Simulation summary

| formula | symmetry | system | theory | remark | result |
|---|---|---|---|---|---|
| rhombohedral In1 Mg16 O48 Sn15 | R3, rhombohedral | - | r²SCANh | the magnetic order is undecided | largest atomic magnetic moment 0.12 μ_B; saturation magnetic polarisation J_s 0.01 T |
| Cr2Mn3Ga | P4/mmm | - | r²SCAN | - | largest atomic magnetic moment 3.77 μ_B; saturation magnetic polarisation J_s 0.66 T; magnitude of the spin polarization at the Fermi level 14 % |
| orthorhombic lutetium molybdate | - | (100) facet | RPBE | - | ΔE_H (RPBE) 0.94 eV |
| tetragonal Cr1 Hg11 Mg4 S16 | I-42m, tetragonal | (112) facet | r²SCAN+rVV10 | - | surface energy 0.6 J m-2 |
| trigonal Br2 S1 Sr2 | P-3m1, trigonal | scheme: MBD-FI, parts: layers | HSE06 without dispersion (on r²SCAN+rVV10's structures) | - | HSE06 exfoliation energy without dispersion correction -1.1 meV/Å² |
| monoclinic As1 Sb1 Se3 | P2_1/c, monoclinic | - | r²SCAN | - | density 4.83 g/cm3; E_hull (compound itself excluded from the hull) 14 meV atom⁻¹; E_coh 2.80 eV/atom |
| cubic Ge2 Ni6 Tb3 | Im-3m, cubic | - | r²SCAN | - | formation enthalpy -0.6 eV/atom |
| tetragonal Pd2 Ti1 | I4/mmm, tetragonal | (103) facet | r²SCAN | - | work function φ 4.4 eV |
| B2 VFe | - | (211) facet | r²SCAN | - | surface energy 2.7 J m-2 |
| trigonal N4 O2 Zr9 | P-3c1, trigonal | (01-14) facet | r²SCAN | - | surface energy 2.1 J m-2 |
| monoclinic Al1 As1 Ga2 Te3 | Cm, monoclinic | - | HSE | - | HSE06 bulk modulus 39 GPa; elastic shear modulus μ at the HSE06 level 25 GPa; elastic modulus E at the HSE06 level 63 GPa |
| cubic Hf1 Os2 Sc1 | Fm-3m, cubic | (210) facet | r²SCAN | - | surface energy 2.8 J m-2 |
| orthorhombic K5 O4 Sc1 | Pmmn, orthorhombic | - | r²SCAN | - | density 2.44 g/cm3; E_hull (compound itself excluded from the hull) 14 meV atom⁻¹; E_coh 3.89 eV/atom |
| tetragonal Cu1 In5 Te8 | P-42m, tetragonal | - | the study of doping limits (r²SCAN+rVV10, against HSE06's band edges) | - | p-type doping limit relative to the valence band maximum 0.46 eV; CBM energy minus n-type Fermi-level pinning energy 0.199 eV |
| monoclinic Cs3 Ge1 Se3 | C2/c, monoclinic | (010) facet | r²SCAN+rVV10 | - | surface energy 0.3 J m-2 |
| monoclinic O12 W2 Y5 | C2/m, monoclinic | (11-2) facet | r²SCAN+U | - | surface energy 1.1 J m-2 |
| orthorhombic Au2 Ba1 Ge1 Se4 | C222_1, orthorhombic | - | r²SCAN+rVV10 | - | modulus of elasticity in shear 13 GPa; tensile modulus 36 GPa |
| Hf3Co | Cmcm | - | GGA-PBEsol | - | formation enthalpy -0.2 eV/atom |
| monoclinic lithium rubidium molybdate | Cc, monoclinic | - | HSE | - | theoretical bandgap energy 6.1 eV |
| α-Ga2O3 | R-3c | (0001) surface | r²SCAN | - | E_ad of NH3 on a metal(loid) cation -1.39 eV |
| cubic lithium tetrafluoroantimonate(III) | P2_13, cubic | - | HSE | - | theoretical bandgap energy 6.7 eV |
| Ba2Rh5Sn4 | Fmmm | - | r²SCAN | - | density 8.30 g/cm3; E_hull (compound itself excluded from the hull) 22 meV atom⁻¹; E_coh 4.63 eV/atom; electronic DOS g(E_F) 0.51 per eV per atom |
| tetragonal Bi2 In1 Sr1 | P4/nmm, tetragonal | (101) facet | RPBE | - | ΔE_O (RPBE) 0.10 eV; CO adsorption energy using the revised PBE functional of Hammer, Hansen and Nørskov -0.26 eV; ΔE_O* − ΔE_CO* from RPBE 0.35 eV |
| Li2Zn5Si5O16 | P1 | neutral O vacancy, O-rich | r²SCAN+U | - | defect formation energy 5.0 eV |
| monoclinic I5 P1 Sr4 | C2/m, monoclinic | - | HSE | - | theoretical bandgap energy 2.8 eV |
| tetragonal B2 Fe1 V2 | P4/mbm, tetragonal | (201) facet | r²SCAN | on (201), O next to Fe and V, H to B and V | H2O dissociated-state energy with the fragments next to each other (r2SCAN meta-GGA) -2.23 eV |
| monoclinic O1 Rb1 Tl1 | C2/m, monoclinic | - | optB86b-vdW | - | density 6.69 g/cm3; E_hull (compound itself excluded from the hull) -87 meV atom⁻¹ |
| orthorhombic Se4 Sn1 Sr2 | Ama2, orthorhombic | - | HSE | - | theoretical bandgap energy 2.9 eV |
| tetragonal Ce2 In1 O2 | I4/mmm, tetragonal | - | r²SCAN | - | atomic volume 22 Å³/atom |
| tetragonal Au3 Ca5 | I4/mcm, tetragonal | (112) facet | r²SCAN | - | surface energy 0.7 J m-2 |
| Y2ScS3 | P-3m1 | - | GGA-PBEsol | - | modulus of elasticity in shear 51 GPa; tensile modulus 132 GPa |
| baddeleyite-type tantalum oxide nitride | - | - | r²SCAN+rVV10 | - | modulus of elasticity in shear 144 GPa; tensile modulus 372 GPa |